Computed values

1. tetragonal YRh2Sn [I4/mmm]: r2SCAN lightness (L*) 73, CIELAB a* 6, CIELAB b* (+ yellow, − blue) 1, CIELAB chroma C* 7